DFT results

* Mg on BP(001): r2SCAN with HSE06 band edges (remark: this method failed a lab check: a barrier's change between two contacts on one III–V crystal; this method failed a lab check: a barrier's change between two nitrides or other such compounds on Si or Ge) electron barrier height 0.646 eV, hole barrier height 1.30 eV
* NdS2(100) (P21/c) grown on Si(100) (Fd-3m): r2SCAN+rVV10 shortest film–substrate distance 2.26 Å
* TiAl(110) (P4/mmm) grown on InSe(0001) (P-6m2): r2SCAN+rVV10 (remark: this method failed a lab check: work of separation) W_sep 1.18 J m⁻²
* Ru(0001) (P63/mmc)/Sr3V2O8(0001) (R-3m) contact: r2SCAN+rVV10 with HSE06 band edges (remark: this method failed a lab check: a barrier's change between two metals on one substrate) electron barrier height 0.921 eV, hole barrier height 4.31 eV
* Au(100) (Fm-3m) grown on CsPbCl3(100) (Pm-3m): r2SCAN+rVV10 shortest film–substrate distance 2.85 Å, dipole-induced potential shift at the interface 0.576 eV
* Ag(100) (Fm-3m) grown on Al2O3(0001) (R-3c), coincidence cell 4: r2SCAN+rVV10 shortest film–substrate distance 2.52 Å, dipole-induced potential shift at the interface -0.198 eV
* bilayer with ZrSSe on top of Mo0.5W0.5Te2: r2SCAN+rVV10 with HSE06 band edges (remark: unreliable, as it has next to no gap) ΔEc (ZrSSe relative to Mo0.5W0.5Te2) -1.15 eV
* InSe(0001) (P63/mmc) grown on BiSe2(10-1) (C2/m): r2SCAN+rVV10 W_sep 0.200 J m⁻², shortest film–substrate distance 3.10 Å, dipole-induced potential shift at the interface -0.335 eV
* Pm-3m KMgF3(100) on Pnma Sb2Se3(100): r2SCAN+rVV10 with HSE06 band edges ΔEv (KMgF3 relative to Sb2Se3) -3.86 eV, ΔEc (KMgF3 relative to Sb2Se3) 4.60 eV
* K(100) (Im-3m)/MgO(100) (Fm-3m) contact: r2SCAN+rVV10 with HSE06 band edges (remark: this method failed a lab check: a barrier's change between two metals on one substrate) electron barrier height 2.22 eV, hole barrier height 4.48 eV
* Nb3Te4(10-10) (P63/m) grown on CdF2(110) (Fm-3m): r2SCAN+rVV10 (remark: this method failed a lab check: work of separation) W_sep 1.20 J m⁻²
* InN(0001)A (P63mc)/ZrO2(111) (Fm-3m) interface: r2SCAN+rVV10 with HSE06 band edges ΔEv (InN relative to ZrO2) 1.56 eV, ΔEc (InN relative to ZrO2) -2.75 eV
* CoSi2(111) (Fm-3m) grown on MoP2(010) (Cmc21): r2SCAN+rVV10 W_sep 2.06 J m⁻², shortest film–substrate distance 2.15 Å, interfacial contact potential 0.302 eV
* CaSnO3(0001) (R-3)/Ca2SnO4(010) (Pbam) interface: r2SCAN+rVV10 with HSE06 band edges ΔEv (CaSnO3 relative to Ca2SnO4) -0.437 eV, ΔEc (CaSnO3 relative to Ca2SnO4) -0.108 eV
* MgAl2O4(100) (Fd-3m)/Ba2SnO4(001) (I4/mmm) interface: r2SCAN+rVV10 with HSE06 band edges ΔEv (MgAl2O4 relative to Ba2SnO4) -1.23 eV, ΔEc (MgAl2O4 relative to Ba2SnO4) 1.62 eV
* KMgF3(110) (Pm-3m) grown on MgAl2O4(110) (Fd-3m), coincidence cell 2: r2SCAN+rVV10 W_sep 2.13 J m⁻², shortest film–substrate distance 1.91 Å, dipole-induced potential shift at the interface -0.263 eV